Simulation summary

r2SCAN meta-GGA gives a Zn atom (bonded to 5 O; to 4 O without the defect; 3.50 Å from the defect) at an O vacancy holding one H (charge -1; as H on metal; the missing O was bonded to 1 Ga and 3 Zn; nearest metals Ga at 1.8 Å, Zn at 2.1 Å, Zn at 2.2 Å, Zn at 2.8 Å and Zn at 3.2 Å) in amorphous Ga-Zn oxide (Ga:Zn = 1:2) (remark: such values missed their lab check; a learned potential made the glass; metals trap two of the electrons, and in HSE06 such forms are almost never as stable as charge +1) a quadrupole coupling C_Q of ⁶⁷Zn of -17.5 MHz and a field-gradient asymmetry η of 0.20.
r2SCAN+rVV10//rev-vdW-DF2 predicts that the conversion of 5 Mo(C6H6)2 and 3 SiH3N(CH3)2 gas molecules into one formula unit of solid Mo5Si3 plus 10 C6H6, 3 CH3NCH2 and 6 H2 in the gas phase (remark: this method missed its lab check, putting depositions too far uphill) has an electronic reaction energy of -6.20 eV, a reaction free energy with each gas at 1 bar (200 °C) of -14.13 eV, a reaction free energy with each gas at 1 bar (300 °C) of -15.63 eV and a reaction free energy with each gas at 1 bar (400 °C) of -17.14 eV.
PBEsol at r2SCAN's lattice predicts that a Be–Fe defect pair (Be_{i}–Fe_{Ga}) in wurtzite GaN (charge 0, Cs symmetry, local vibrational mode: the 3rd highest of 4 found about its light atoms, in a phonon gap) (remark: its lab check passed, but had no case like this) has a harmonic wavenumber of 403 cm-1.
optB86b-vdW on r2SCAN geometries predicts that vacancy-mediated vanadium diffusion in WC [P-6m2] (W-site substitutional–vacancy pair, vacancy also on the W site) (remark: not checked against measurements) has a solute-vacancy binding energy (positive if they attract) of 0.13 eV.
rev-vdW-DF2 gives the elementary step MoO2Br2* → MoO2Br* + Br* on the Si termination of Mo3Si(110) at 17.7 nm⁻² Mo precoverage (1.35 nm² surface supercell) (remark: this method missed its lab check on clean surfaces' barriers; the clean surface's value is doubtful) an energy of the transition state less that on the clean surface, both relative to the gas of -4.60 eV.
DD-PBE0 on HSE06 geometries predicts that a Ti–Li defect pair (TiAl–LiAl) in wurtzite AlN (charge +1, spin 1, about C1 symmetry, nucleus: N with 3 Al at 1.89 to 1.90 Å and 1 Li at 2.28 Å, 3.45 Å from the atom with the most spin) (remark: the ground state is unsure) has an isotropic ¹⁴N hyperfine coupling a of 9.92 MHz, an axial ¹⁴N hyperfine coupling b (A∥ = a + 2b) of 17.0 MHz, a quadrupole coupling eQVzz/h of ¹⁴N of 5.41 MHz and a net spin on the atom (in its Voronoi cell) of 0.730 electrons.
ωB97M-V//ωB97X-D3(BJ) (ωB97X-V for some structures) gives gas-phase SiH2Cl2 activation by RuCl2(CO)2 through oxidative addition to yield Ru(SiH2Cl)Cl3(CO)2 (remark: this method missed its lab check on activation energies; a lower saddle may exist) an activation enthalpy at 298 K (from separated reactants, triplet path) of 140.8 kJ/mol.
transition-state theory with Eckart tunneling on PW6B95-D3(BJ)//ωB97X-D3(BJ) predicts that the protonolysis reaction NbBr5 + (CH3)2NNH2 → Nb(CH3N(CH3)NH)Br4 + HBr in the gas phase (remark: the same calculation in ωB97M-V missed its lab check on rates; overstated, as the saddle lies below the reactants) has a log10 of the rate constant in cm³ molecule⁻¹ s⁻¹ (100 °C, high-pressure limit) of -14.1, a log10 of the rate constant in cm³ molecule⁻¹ s⁻¹ (200 °C, high-pressure limit) of -14.4, a log10 of the rate constant in cm³ molecule⁻¹ s⁻¹ (300 °C, high-pressure limit) of -14.6 and a log10 of the rate constant in cm³ molecule⁻¹ s⁻¹ (400 °C, high-pressure limit) of -14.7.
rev-vdW-DF2 gives the reaction Al(acac)* → Al* + acac* on Al/Cu-terminated θ-CuAl2(101) (acac: acetylacetonate) (remark: DFT didn't follow the whole path) a Al-O distance in the transition state (breaking bond) of 2.24 Å, a magnitude of the transition state's imaginary frequency (rigid slab) of 55 cm-1, a net Bader charge on the adsorbate in the transition state of -0.49 e and a zero-point correction to the forward barrier of -0.01 eV.
harmonic transition-state theory on RPBE//rev-vdW-DF2 gives the reaction TiCl4* → TiCl3* + Cl* on Al-terminated γ-TiAl(110) precovered with 17.5 Al per nm² (1.37 nm² surface supercell) (remark: DFT didn't follow the whole path; may be too fast, as any rise to the separated fragments isn't counted) a log10 of the reaction probability per collision from the gas (300 °C) of -6.9.
rev-vdW-DF2 predicts that the band of the O-H stretch of hydrogen-bonded OH bonded to Ge (the higher in wavenumber of 2 such; one mode per cell) at the reacting site before the step Ge-O-H* + HfCl4 → Ge-O-HfCl3* + HCl (earlier: GeCl4 binds at O-H and loses Cl as HCl, then H2O replaces the grafted group's Cl with OH, releasing HCl (three times)) on Q³ α-cristobalite SiO2(101) surface (4.9 SiOH nm⁻²) (1.6 nm² supercell) has a mean length of the stretching bonds of 0.990 Å.
DFT (PBEsol) predicts that layered hexagonal (held flat) AlN with Zn on 16.7% of the cation sites and Si on 16.7% of the cation sites (clamped to the wurtzite phase's (0001) plane at -1% biaxial strain, one quasi-random Al32Zn8Si8N48 cell) (remark: not checked against measurements) has an energy relative to the wurtzite film of 535.9 meV per formula unit.
r2SCAN ΔSCF gives a Te–Si defect pair (TeAs–SiAs) in zinc-blende GaAs (charge 0, atom: Ga with 1 Si at 2.36 Å, 2 As at 2.44 Å and 1 Te at 2.71 Å, 2.4 Å from the defect) (remark: such values missed their lab check, which had only other elements; one k-point can split like atoms by about 0.3 eV) a core-level Ga 2p binding-energy shift (relative to the perfect crystal) of -0.14 eV, an initial-state part of the Ga 2p shift (relative to the perfect crystal) of -0.10 eV and a final-state (screening) part of the Ga 2p shift (relative to the perfect crystal) of -0.04 eV.
r2SCAN+rVV10 on rescaled rev-vdW-DF2 geometries gives subsurface interstitial F under the Rh(100) surface (1.7 F atoms/nm², most stable site 2.15 to 4.3 Å deep) (remark: the same calculation in rev-vdW-DF2 missed its lab check on pure metals) an absorption energy (F taken from gaseous HF minus ½ H2, negative if exothermic) of 4.98 eV and an energy relative to F on the surface of 5.37 eV.
ωB97M-V//r2SCAN+rVV10 with a CCSD(T) cluster correction gives the reaction Ge2H6(g) + Cl* → GeH3* + GeH3Cl(g) (exchange with a surface group; the two bonds swap partners) at a surface Sn atom next to Ge on (2×1) phase of Cl-covered Ge(001) (surface cell area 2.56 nm²) (remark: not checked against measurements; other bonds change too) a reaction energy (from the separated reactants to the separated products) of -0.43 eV, a reaction energy (from the separated reactants to the adsorbed products, before desorption) of -0.72 eV and a desorption energy of the gaseous product of 0.29 eV.
r2SCAN with semicore states gives a Zn atom (bonded to 4 O at 1.92 to 1.99 Å) in amorphous Ga-Zn oxide (Ga:Zn = 1:1) (defect-free, quenched sample 5) (remark: such values missed their lab check; a learned potential made the glass) a quadrupole coupling C_Q of ⁶⁷Zn of 21.3 MHz.
DD-PBE0 on HSE06 geometries predicts that a N–N defect pair (NO–NO) in rock-salt MgO (Q = +2, S = 1, pseudo-D2h symmetry) (remark: such values missed their lab check; not corrected for spin contamination; values under 150 MHz may be the supercell's) has a zero-field splitting D (spin-spin part only) of 24961 MHz and a size of the zero-field splitting E (spin-spin part only) of 42 MHz.
optB88-vdW//rev-vdW-DF2 predicts that adsorbed AlClI2 on Al-terminated Ni2Al3(10-11) (remark: the same calculation in rev-vdW-DF2 missed its lab check) has an adsorption energy (negative if bound) of -2.94 eV and a formation energy (against Al(s), HCl(g), HI(g) and H2(g)) of -5.99 eV.
r2SCAN+rVV10 predicts that the etch step *HfBr + HBr(g) → *HfBr-Br + H (on 1 O) (HBr splitting its H-Br bond; once the site has reacted with 1 HBr) on bare amorphous HfO2 (1.19 nm² cell) (remark: not checked against measurements; one patch of a glass that a learned potential made; other bonds change too) has an energy of the same dissociation (from the separated reactants to its lowest product found, which may be bonded otherwise than in the equation) of -0.56 eV.
LAK ΔSCF on r2SCAN geometries gives an O atom (neighbours Ga at 1.98 Å (which has 4 O), Zn at 2.11 Å (4 O), In at 2.12 Å (5 O), Ga at 2.22 Å (5 O); 2.39 Å from the defect) at an O vacancy (charge 0; the missing O was bonded to 3 In and 1 Ga; nearest metals In at 1.5 Å, Ga at 1.8 Å, In at 2.3 Å, In at 2.4 Å and Zn at 3.0 Å) in amorphous indium gallium zinc oxide with an atomic ratio of In:Ga:Zn = 3:1:2 (remark: not checked against measurements; a learned potential made the glass; it may ionize in a larger cell) a core-level O 1s binding-energy shift (relative to its element's mean in the defect-free film) of -0.04 eV.
RPBE//r2SCAN+rVV10 predicts that the etch step (*N)SiF3 + HF(g) + HF(g) → *NH + HF(g) + SiF4(g) (HF breaking the last Si-N back bond, with a second HF as the proton's relay; once the site has reacted with 2 HF) on NH2/NH-terminated a-Si3N4 (4.3 NH2 nm⁻², 4.3 NH nm⁻²) (Si site with initial Si-F bond lengths of 1.57, 1.58 and 1.59 Å and Si-N of 1.68 Å, cleavage of the 1.68 Å bond, 1.16 nm² surface cell) (remark: not checked against measurements; its edge-sharing tetrahedra may be unusually reactive; one patch of a glass that a learned potential made; one site of one small amorphous model; the reference surface relaxed to a lower form; the surface is metastable, as it has a lower form) has a reaction energy (from the separated reactants to the separated products) of -1.15 eV.
ωB97M-V/SMD//B3LYP-D4 gives the reaction of the OH⁻ anion with SiF3–N(CH3)SiH3 (model compound for SiCN) that cleaves the Si–N linkage in water (microsolvated by 3 extra waters, 1 mol/L etchant, associative route) (remark: this method missed its lab check; in ωB97M-V/SMD it lies below a neighboring minimum, so is no barrier from that side) a Gibbs energy of the third transition state relative to the separated reactants (H transfer, 25 °C) of -28.3 kJ/mol and a Gibbs energy of the fourth transition state relative to the separated reactants (Si-N breaks, 25 °C) of -48.1 kJ/mol.
r2SCAN meta-GGA predicts that a Ga atom (bonded to 4 O; 3.64 Å from the defect) at an O vacancy (charge 0; the missing O was bonded to 1 In, 1 Ga and 2 Zn; nearest metals Zn at 1.7 Å, In at 1.7 Å, Zn at 1.8 Å, Ga at 2.4 Å and Ga at 3.6 Å) in amorphous In-Ga-Zn oxide (In:Ga:Zn = 1:4:1) (remark: not checked against measurements; a learned potential made the glass; with the core hole its sign may differ) has an initial-state Ga 1s binding-energy shift (relative to its element's mean in the defect-free film) of -0.08 eV and an initial-state Ga 1s binding-energy shift (relative to the same atom without the defect) of -0.05 eV.
DD-PBE0 + transition-state theory with r2SCAN prefactors gives oxygen vacancy in amorphous In–Ga–Zn–O (In:Ga:Zn = 1:2:1) (171-atom model no. 3) (remark: a learned potential made the glass; not checked against measurements; corrected for the glass's own relaxation) a log10 of the defect's diffusivity in cm²/s (charge +2, at 100 °C) of -22.5.